First-principles data

SrCaB₄C₄ (I422) / hybrid DFT (HSE06) / volumetric mass density: 3.227 g/cm^3 / mean nearest-neighbour distance: 1.788 angstrom / length of lattice vector a: 5.364 angstrom / c-axis length: 7.833 angstrom / average bond length from Sr to its 16 closest atoms: 2.833 angstrom / average bond length from Ca to its 16 closest atoms: 2.833 angstrom
Ti₃MoRu₂ (P4/mmm) / DFT (PBEsol) / minimum optical phonon frequency ω_min at the Γ point (imaginary modes negative): 107.0 cm-1
La₃Pd₂NiSn₃ (P31m) / DFT (r2SCAN) / length of lattice vector a: 7.686 angstrom / c-axis length: 4.117 angstrom
Sc₆FeSe₂ (P6̄2m) / vdW-DF3-opt2 / density of states within about 0.2 eV of the Fermi energy: 1.081 states/eV per atom
K2LiSb (Cmcm), Zn substituting for Li, 1 in 8 / DFT (r2SCAN) / length of lattice vector a: 10.56 angstrom / unit-cell parameter b: 8.623 angstrom / c-axis length: 6.264 angstrom / average of the 2 shortest interatomic distances from the doping site: 2.583 angstrom / volume change per atom: 0.019 %
(100) MoNi₈ surface (I4/mmm), 14.9 Å film / hybrid DFT (HSE06) (remark: doubtful: the cells may be in different spin or electronic states, so their differences needn't come from the stated change) / density of states within about 0.2 eV of the Fermi energy: 0.644 states/eV per atom
(110) Y₂ZnIn surface (Fm3̄m), 10.3 Å film / hybrid DFT (HSE06) / work function φ: 3.72 eV
(112̄0) ordered Cs₁.₅Rb₁.₅Bi surface (P3m1), 6.4 Å film / DFT (r2SCAN) / ionization energy: 1.82 eV